crystal & system & method & calculated band gap (at the transition state) [eV] \\
\hline
polar orthorhombic (Pca21) Hf0.5Zr0.5O2 with Zn on 3.12% of the cation sites and compensating vacancies on 1.56% of the O sites & stress-free, one quasi-random Zr16Hf15ZnO63 cell, lowest unconstrained path found for polarization reversal in 32 formula units & HSE06 on r²SCAN+rVV10 geometries & 5.54 \\